## Hf4TiSSe9 (Cm)
rVV10 results
V/N: 24.9 Å³ per atom

## Sc2RuPd (P4/mmm)
DFT-r2SCAN results
DOS within ~0.4 eV of EF: 0.337 states/eV per atom

## SnS2 (R-3m), sheet, 2 layers
HSE06+D3 results
electron band mass: 0.35 m0

## Sc3BiS6 (P21/m), (010) surface, 7.5 Å film
TM results
theoretical Eg^dir: 1.790 eV

## (100)-oriented CrB-type manganese monoboride surface, d_slab = 7.3 Å
DFT-HSE06 results
theoretical bandgap: 0.00 eV
lab value: bulk MnB (Pnma): band gap 0 eV (a metal, no gap)

## TaWCo3 (Cc)
DFT-HSE06 results
DOS within ~0.4 eV of EF: 0.504 states/eV per atom

## BaCuSi (P4/nmm)
DFT-r2SCAN results
DOS within ~0.2 eV of EF: 0.482 states/eV per atom

## (100)-oriented MgLu2Ge2 surface (P4/mbm), d_slab = 14.1 Å
DFT-PBEsol results
theoretical bandgap: 0.00 eV

## (11-20)-oriented ZrAuGa surface (P-6m2), d_slab = 8.7 Å
optB88-vdW results
DOS within ~0.2 eV of EF: 0.852 states/eV per atom

## CaFAt, Sb-on-Ca substitution (SbCa) in a sheet, 1/8 substitution
GAM results
remark: doubtful
electron affinity (EA): 4.10 eV

## (100)-oriented layered perovskite NaLaTiO4 surface, d_slab = 9.4 Å
r²SCAN+D3(BJ) results
E_surf: 1.19 J m⁻²

## MnHgC4N4Se4 (I-4), Si-on-C substitution (SiC), 1/8 substitution
DFT-PBEsol results
total magnetization of the cell: 10 Bohr magnetons
largest on-site spin moment: 3.902 Bohr magnetons

## (100)-oriented FeCo5Ni2 surface (I4/mmm), d_slab = 8.7 Å
r²SCAN+rVV10 results
net magnetization: 1.74 μB per atom

## (101)-oriented Cu2PS4 surface (I-42m), d_slab = 13.8 Å
DFT-r2SCAN results
mean NN distance: 2.105 Å
film thickness (nucleus to nucleus): 12.80 Å
minimum atomic pair distance r_min: 2.010 Å

## HfNbAu (P4/nmm), neutral Hf-on-Au antisite, 24-atom cell
DFT-r2SCAN results
average nearest-neighbor outward relaxation at the defect site: 0.013 Å
largest atomic shift in the host crystal: 0.218 Å

## BaZn3P3 (Pm-3n), neutral P-on-Zn antisite, 28-atom cell, from the pure elements
r²SCAN+SOC results
defect formation enthalpy ΔHf: 0.60 eV

## WRu3 (I4/mmm)
MACE-MPA-0 (machine-learned potential) results
bulk modulus B0: 314 GPa

## CoAg2Cu3 (P-3m1), (10-10) surface, 6.9 Å film
DFT-HSE06 results
work function: 4.25 eV

## Sr2PdAuIn4 (Amm2)
MACE-MPA-0 (machine-learned potential) results
remark: without LO-TO splitting
highest Γ-point phonon frequency: 126 cm^-1

## Zr8ZnCd3O2 (P1)
DFT-r2SCAN results
⟨dNN⟩ for Cd: 2.687 Å

## W4MoC5 (P-6m2), O-on-C substitution (OC) (site 1 of 3), doped with 20% oxygen
DFT (LDA) results
DOS within ~0.4 eV of EF: 0.186 states/eV per atom

## InAl3P2Sb2 (R3m), (11-20) surface, 6.3 Å film
DFT-r2SCAN results
electron affinity (EA): 4.78 eV

## (001)-oriented ScPdIn2 surface (Cmcm), d_slab = 7.3 Å
DFT-HSE06 results
remark: doubtful: it includes the strain energy of another functional's geometry
E_surf: 1.33 J m⁻²

## SrBi2O6 (P-31m)
r²SCAN50 results
theoretical widest gap in the density of states around EF: 5.579 eV
theoretical gap between the highest occupied and lowest unoccupied levels: 5.579 eV
lab value: optical gap 2.0 eV (diffuse reflectance)